According to r2SCAN, Ca2 Pd1 Pt4 Sn3 (space group P-4m2) has a ρ × λ (worst axis) of 20.8 ×10⁻¹⁶ Ω m².
According to r2SCAN, As3 Mg1 Pd4 Sr2 (space group P-4m2) has a ρ × λ (worst axis) of 28.1 ×10⁻¹⁶ Ω m².
According to r2SCAN+rVV10, Bi6 Ca5 Sr1 (space group P2/m) has a ρ × λ (worst axis) of 61.8 ×10⁻¹⁶ Ω m².
At the r2SCAN level, La3 Ni2 Zn1 (space group P2_1/c) shows a ρ × λ (worst axis) of 35.5 ×10⁻¹⁶ Ω m².
At the r2SCAN level, Ga4 Sn2 Sr1 (space group C2/c) shows a ρ × λ (worst axis) of 58.0 ×10⁻¹⁶ Ω m².
According to r2SCAN+U, O10 Pa1 U4 (space group I4/m) has a ρ × λ (worst axis) of 192 ×10⁻¹⁶ Ω m² and a degree of spin polarization of the current of 100 %.
According to r2SCAN, Au3 Ga6 La2 (space group P-62m) has a ρ × λ (worst axis) of 33.0 ×10⁻¹⁶ Ω m².
At the r2SCAN level, VMo2B4 (space group Immm) shows a ρ × λ (worst axis) of 12.1 ×10⁻¹⁶ Ω m².
According to r2SCAN, Ga2 Nb1 (space group Pnma) has a ρ × λ (worst axis) of 31.0 ×10⁻¹⁶ Ω m².
According to r2SCAN, Sc2Hf2Zr5 (space group C2/m) has a ρ × λ (worst axis) of 17.3 ×10⁻¹⁶ Ω m².
According to r2SCAN, Cd1 Ge2 Tm2 (space group P4/mbm) has a ρ × λ (worst axis) of 37.6 ×10⁻¹⁶ Ω m².
According to r2SCAN, Co5 Hf4 Zn1 (space group P4/mmm) has a ρ × λ (worst axis) of 51.4 ×10⁻¹⁶ Ω m² and a degree of spin polarization of the current of 45 %.